{"formula": "beta-Si3N4", "sg": "P63/m", "case": "C on Si's site next to interstitial H, charge +1, C1 symmetry", "xc": "PBEsol at r²SCAN's lattice", "bond length r(H–N) in the defect centre [angstrom]": 1.027, "H...N separation between the hydrogen of the defect and the closest acceptor it points towards [angstrom]": 1.922, "average C–N bond length over 3 bonds to the defect C [angstrom]": 1.395}
{"formula": "gas-phase dissociative ionization e⁻ + Hf(SiMe3)(OMe)3 → Hf(SiMe3)(OMe)2⁺ + OCH3 + 2 e⁻", "xc": "ωB97M-V//ωB97X-D3(BJ)", "remark": "not checked against measurements", "thermodynamic threshold energy at 0 K [eV]": 11.10}
{"formula": "L12 CuAu3", "xc": "RPBE + Boltzmann transport", "remark": "the same calculation in r2SCAN missed its lab check", "electron mean free path at 295 K, ρλ/ρph [nm]": 19.7, "current-weighted average mean free path of electrons at 295 K [nm]": 21.4}
{"formula": "a-In–Ga–Zn–O with cation ratio In:Ga:Zn = 2:1:2", "case": "In atom (bonded to 6 O; to 5 O without the defect; 2.89 Å from the defect) at an O vacancy (charge +2; the missing O was bonded to 3 In; nearest metals In at 2.2 Å, In at 2.9 Å, In at 3.0 Å, Zn at 3.1 Å and Ga at 3.6 Å)", "xc": "HSE06 on r²SCAN geometries", "remark": "such values missed their lab check, which had only other elements; a learned potential made the glass", "indium-115 quadrupolar coupling C_Q [MHz]": -373}
{"formula": "Zn(SiH3)⁺ formation from gas-phase ZnH(SiH3) (e⁻ + ZnH(SiH3) → Zn(SiH3)⁺ + H + 2e⁻)", "xc": "PBE0-D3(BJ)//ωB97X-D3(BJ)", "remark": "not checked against measurements", "thermodynamic threshold energy at 0 K [eV]": 9.97}
{"formula": "cyclo[CH2CH2CH2CHCH] adsorbed on Si-terminated TiSi(210) (axes b < c < a)", "xc": "r²SCAN+rVV10//rev-vdW-DF2", "remark": "the same calculation in rev-vdW-DF2 missed its lab check", "adsorption energy, with more negative values meaning stronger binding [eV]": -0.89, "formation energy (reference species: CH4(g), H2(g)) [eV]": 4.54}
{"formula": "Ru(0001), with a quarter layer of O in hcp hollows (2×2)", "case": "C atom (bonded to 3 H and O; one of 4 alike) of intact adsorbed Hf(OMe)4, coverage 0.99 per nm²", "xc": "RPBE ΔSCF on r²SCAN+rVV10 geometries", "remark": "not checked against measurements", "core-level C 1s binding-energy shift (relative to C bonded to 3 H and O in gaseous Hf(OMe)4, after adding the adsorbate-free surface's work function) [eV]": -0.99}
{"formula": "gaseous AgCl(PH3)", "case": "name: chloro(phosphine)silver", "xc": "ωB97X-D3(BJ)", "Hirshfeld charge of the silver atom [e]": 0.24, "Hirshfeld charge of the chlorine atom [e]": -0.46, "sum of Hirshfeld atomic charges over the phosphine ligand [e]": 0.22}
{"formula": "amorphous Al2O3 with 7.2 OH/nm²", "case": "reaction [C5H7O2]* + Hf(NMe2)4 → NMe2* + [C5H7O2]Hf(NMe2)3* (Hf(NMe2)4 = tetrakis(dimethylamido)hafnium) at a full inhibitor layer of acetylacetone (enol) (bound by Hacac + OH* → C5H7O2* + H2O; 3.6 per nm²), less one molecule per cell,, slab cell with a surface area of 1.11 nm²", "xc": "HSE06-D3(BJ)//r²SCAN+rVV10", "remark": "not checked against measurements; an unconfirmed saddle; one patch of a glass that a learned potential made; the slab has a lower form", "ETS relative to the separated reactants [eV]": 1.80, "reaction barrier from the adsorbed state [eV]": 2.59}
{"formula": "gas-phase reaction ZnMe(OiPr) → ZnMe + OiPr", "xc": "r²SCAN-D4//PBE0-D3(BJ)", "remark": "not checked against measurements", "bond dissociation enthalpy at 298 K [kJ/mol]": 354.5}
{"formula": "polar o-Hf0.5Zr0.5O2 with 6.25% of the cations replaced by Ga and 1.56% of the O sites left vacant as compensation", "case": "(001) film with εxx = εyy = -3% in the film plane, one quasirandom Hf15Zr15Ga2O63 supercell, monodomain, index 1 for the long axis, index 3 for the polarization direction relative to fluorite", "xc": "r²SCAN", "remark": "not checked against measurements; functionals disagree widely", "piezoelectric tensor element e33 [C m⁻²]": 0.11}
{"formula": "amorphous phase of InGaZnO4 (270 K/ps quench)", "case": "O atom (bonded to 1 In, 1 Ga and 2 Zn; 2.62 Å from the defect) at interstitial H (charge -1; as H on metal; nearest metals Zn at 1.7 Å, Zn at 1.7 Å, Zn at 2.4 Å, Zn at 2.5 Å and Zn at 3.0 Å)", "xc": "r²SCAN", "remark": "such values missed their lab check; a learned potential made the glass; usually not the lowest form at this charge", "¹⁷O C_Q [MHz]": 3.70, "asymmetry parameter of the nuclear quadrupole interaction": 0.35}